Formula  Space group  Method  Computed least direct gap [eV]
Ni5V2O8F4  #2  HSE06  4.08